DFT results

## a polycrystalline fcc Ir interconnect line with a 1 nm nonconducting liner, trench twice as deep as wide, 295 K, diffuse walls, no grain boundaries
PBEsol+SOC + a Boltzmann-Landauer line model results
remark: not checked against measurements; some of the line model's inputs missed their lab checks
per-length wire resistance in a 12 nm wide trench: 326 Ω/μm